Calculations on a freestanding HfO2 membrane with (011) faces and 8 cation layers, derived from the monoclinic P21/c polymorph (with 1 H2O taken up on each face per 37 Å² cell) with one-shot HSE06 on r2SCAN+rVV10 orbitals and geometries (remark: not checked against measurements; sensitive to the arrangement of H) yield an ionisation potential shift relative to the clean slab (measured from the bulk valence band maximum, averaged over the two faces) of -0.15 eV.

With one-shot HSE06 on r2SCAN+rVV10 orbitals and geometries, we obtain for a free-standing (111) slab of polar orthorhombic (Pca21) Hf0.5Zr0.5O2 with 5 cation layers (polar axis c, Hf and Zr in alternate planes, with 1 × (OH⁻ added on the positive face and H⁺ added on the negative face) per 45 Å² cell) (remark: not checked against measurements; sensitive to the arrangement of H) an ionisation potential shift relative to the clean slab (measured from the bulk valence band maximum, averaged over the two faces) of -0.62 eV.

Calculations on a free-standing (101) film of 8 cation layers cut from polar orthorhombic (Pca21) ZrO2 (polar axis c, with 1 NH3 taken up on each face per 37 Å² cell) with one-shot HSE06 on r2SCAN+rVV10 orbitals and geometries (remark: not checked against measurements; it may have no barrier to the lower form; sensitive to the arrangement of H; only metastable) yield an ionisation potential shift relative to the clean slab (measured from the bulk valence band maximum, averaged over the two faces) of -0.04 eV.